Calculated properties

Crystal & System & Theory & Remark & Biaxial strain of the α-In2Se3-type Ga2Se3 layer [%] & Magnitude of the vacuum-level difference across a freestanding α-In2Se3-type Ga2Se3 layer on this lattice [V] & Biaxial strain of the GaSe-type InTe layer [%] \\
\hline
monolayer GaSe-type InTe on a polar α-In2Se3-type Ga2Se3 monolayer & √3×√3 on 2×2 cells, rotated by 30°, the polar layer strained to fit & r2SCAN+rVV10 & not checked against measurements & -1.45 & 1.322 & 0.00 \\